Calculated properties

Ni12Ca2Si7 (P-6) was studied in r²SCAN, where its volume equals 13 Å³ per atom.

La8P3OSe4 (R-3m) was studied in r2SCAN+rVV10, where its field gradient Vzz (P) equals -0.47 ×10²¹ V/m², its field gradient's asymmetry (P) equals 0.48, its field gradient Vzz (O) equals 0.32 ×10²¹ V/m², its field gradient's asymmetry (O) equals 0.00, its quadrupole coupling size (O) equals 0.196 MHz and its highest NQR line (O) equals 0.059 MHz.

BaPoO3 (P2_1/m) was studied in r2SCAN shifted to the HSE06 gap, where its refractive index at 589 nm (nearly perpendicular to the ab plane) equals 2.04, its refractive index at 589 nm (along b) equals 2.19 and its refractive index at 589 nm (at 3° from a) equals 2.49.

Within r2SCAN+rVV10, Sn3AsSe2 (I4/mmm) is found to have a permittivity at 633 nm (ε1) of 3.1 and a permittivity at 633 nm (ε2) of 45.

ZnIrFeV (F-43m) was studied in r²SCAN, where its permittivity at 633 nm (ε1) equals 3.9 and its permittivity at 633 nm (ε2) equals 30.

Within r²SCAN, Pd3Mg4 (R-3) is found to have an absorption of a small sphere in water (400 to 700 nm) of 32 μm²/μm³ and an absorption of a small sphere in water (700 to 1350 nm) of 1.5 μm²/μm³.

AlThLiSi2 (I-4m2) was studied in r²SCAN, where its field gradient Vzz (Si) equals 4.00 ×10²¹ V/m² and its field gradient's asymmetry (Si) equals 0.80.

Cr2ScRbO8 (C2/m) was studied in r2SCAN shifted to the HSE06 gap, where its refractive index at long wavelengths equals 1.94, its electronic permittivity equals 3.75, its refractive index at 589 nm equals 2.02, its birefringence at long wavelengths equals 0.034, its birefringence at 589 nm equals 0.033 and its Abbe number equals 16.

Within r²SCAN, Sr2Ga3Al (Fmmm) is found to have a field gradient Vzz (Al) of 1.37 ×10²¹ V/m², a field gradient's asymmetry (Al) of 0.05, a quadrupole coupling size (Al) of 4.86 MHz and a highest NQR line (Al) of 1.46 MHz.

MgTi4Ni5 (P4/mmm) was studied in r²SCAN, where its electrons per atom (filled shells, Ti 3d) equals 2.9, its band centre from the Fermi level (filled shells, Ti 3d) equals -2.41 eV, its electrons per atom (filled shells, Ni 3d) equals 8.8 and its band centre from the Fermi level (filled shells, Ni 3d) equals -2.45 eV.

Within r2SCAN+rVV10 shifted to the HSE06 gap, C16H14 (P2_1) is found to have a refractive index at 589 nm (at 39° from c) of 1.83, a refractive index at 589 nm (along b) of 1.92 and a refractive index at 589 nm (at 19° from a) of 2.03.

Within r2SCAN+U, NaNiIrO4 (Imma) is found to have a mean Bader basin volume (Na) of 8.6 Å³, a mean Bader basin volume (Ni) of 9.3 Å³, a mean Bader basin volume (Ir) of 12.2 Å³ and a mean Bader basin volume (O) of 13.3 Å³.

C9H8INO2S (P-1) was studied in r2SCAN+rVV10, where its electrons per atom (filled shells, C 2p) equals 2.7, its band centre from the valence band top (filled shells, C 2p) equals -4.80 eV, its electrons per atom (filled shells, H 1s) equals 0.7, its band centre from the valence band top (filled shells, H 1s) equals -4.73 eV, its electrons per atom (filled shells, O 2p) equals 4.5 and its band centre from the valence band top (filled shells, O 2p) equals -3.84 eV.

C10H6B2N4F4 (C2/m) was studied in r2SCAN+rVV10, where its mean Bader basin volume (C) equals 12.0 Å³, its mean Bader basin volume (H) equals 5.6 Å³, its mean Bader basin volume (B) equals 1.2 Å³, its mean Bader basin volume (N) equals 10.7 Å³ and its mean Bader basin volume (F) equals 16.1 Å³.

Zr6PtN4 (Cmcm) was studied in HSE, where its calculated band gap with spin-orbit coupling equals 0.00 eV.

Zn2Mg3 (Immm) was studied in r²SCAN, where its unscreened plasma energy of free electrons equals 6.83 eV, its least unscreened plasma energy over polarisations equals 5.88 eV, its lowest plasmon equals 11.35 eV, its plasmonic quality −ε1/ε2 at 633 nm equals 1.0, its sunlight absorbed by an opaque piece equals 19 % and its daylight through a 10 nm film equals 14 %.

Within r²SCAN, ScRuIn3 (Pm-3m) is found to have a wavelength (dip in reflectance) of 450 nm and a reflectance (dip in reflectance) of 46 %.

Within r²SCAN, Ga6TiZr (P4/mmm) is found to have a mean Bader basin volume (Zr) of 14.8 Å³, a mean Bader basin volume (Ti) of 11.3 Å³ and a mean Bader basin volume (Ga) of 17.4 Å³.

Within r²SCAN, AlPd2Mg (P4/mmm) is found to have a mean Bader basin volume (Mg) of 5.6 Å³, a mean Bader basin volume (Pd) of 24.0 Å³ and a mean Bader basin volume (Al) of 6.4 Å³.

Within r²SCAN, Ru2Y3Ge4 (C2/m) is found to have a states at the Fermi level per eV per atom of its element (Y 4d) of 0.48, a states at the Fermi level per eV per atom of its element (Ru 4d) of 0.72, a states at the Fermi level per eV per atom of its element (Ge 4s) of 0.028 and a states at the Fermi level per eV per atom of its element (Ge 4p) of 0.24.

C9H13N5S2 (P-1) was studied in r2SCAN+SOC, where its valence spin splitting equals 0.00 meV, its valence spin splitting coefficient α equals 0.00 eV Å, its conduction spin splitting equals 0.00 meV and its conduction spin splitting coefficient α equals 0.00 eV Å.

AcP2 (Cc) was studied in r2SCAN+rVV10, where its electrons per atom (filled shells, Ac 6d) equals 2.0, its electrons per atom (filled shells, Ac 5f) equals 0.5, its band centre from the valence band top (filled shells, Ac 5f) equals -2.93 eV, its electrons per atom (filled shells, P 3p) equals 3.6 and its band centre from the valence band top (filled shells, P 3p) equals -2.80 eV.

Within r²SCAN, AlZnSr6 (I4/mmm) (remark: metallic, and in good metals electrons carry most of the heat) is found to have a bulk over shear modulus of 1.43, a longitudinal sound speed of 3.37 km/s, a transverse sound speed of 2.03 km/s, a mean sound speed of 2.24 km/s, a Debye temperature of 191 K and a minimum lattice thermal conductivity of 0.34 W/(m K).

Within HSE, Bi2CsCl7 (Cmmm) is found to have a calculated least direct gap of 2.90 eV, a calculated band gap with spin-orbit coupling of 1.98 eV and a calculated least direct gap with spin-orbit coupling of 2.07 eV.